DFT results

Within transition-state theory on optB88-vdW//r2SCAN+rVV10, MoCl5 adsorbed on a full inhibitor layer of methanesulfonic acid (bound by MeSO3H + OH* → CH3SO3* + H2O; 3.4 per nm²) on amorphous SiO₂ with 4.1 OH per 100 Å² of surface (1.45 nm² cell) (remark: not checked against measurements; one patch of a glass that a learned potential made; the slab has a lower form; with estimated vibrations) is found to have an activation energy for molecular desorption from the Arrhenius equation at 400 °C of 0.76 eV, a log10 of the rate coefficient for molecular desorption in s⁻¹ at 250 °C of 10.2, a log10 of the rate coefficient for molecular desorption in s⁻¹ at 400 °C of 11.9 and a log10 of the rate coefficient for molecular desorption in s⁻¹ at 550 °C of 12.9.